{"formula": "BHF2/Mo(110) adsorption system", "xc": "r²SCAN+rVV10//rev-vdW-DF2", "remark": "the same calculation in rev-vdW-DF2 missed its lab check on binding energies", "harmonic Gibbs free energy of adsorption at 10 Pa and 200 °C [eV]": -0.19, "harmonic Gibbs free energy of adsorption at 10 Pa and 300 °C [eV]": 0.06, "harmonic Gibbs free energy of adsorption at 10 Pa and 400 °C [eV]": 0.31}